DFT results

According to PET-OMat-S (machine-learned potential), CoPbRhTi (R3m, No. 160) has a G_Hill of 39.07 GPa, a polycrystalline Young's modulus (Hill) of 107.6 GPa, an elastic stiffness c11 of 205.8 GPa, an elastic stiffness c12 of 120.0 GPa, an elastic stiffness c13 of 111.0 GPa and an elastic stiffness c33 of 213.6 GPa.

At the r²SCAN level, Al2Bi2Li4S5Se3 (P1, No. 1) shows a computed direct gap Eg,dir of 2.115 eV.

At the r2SCAN+rVV10 level, Li2MnS4Sn (Pc, No. 7) shows an effective mass of electrons of 0.84 m_e.

At the SCAN level, Ga2GeIr4SnSr4 (I4mm, No. 107) (remark: doubtful: it includes the strain energy of another functional's geometry) shows a ΔHf of -0.60 eV/atom.